Calculated properties

Formula	System	Method	TS bond length of the new N-H bond [Å]	TS bond length of the scissile Si-H bond [Å]
H-covered 4H-SiC(0001)	reaction NH2(g) + H* → NH3(g) (abstraction by a radical) at a surface Si atom, 0.98 nm² cell	r2SCAN+rVV10	1.68	1.55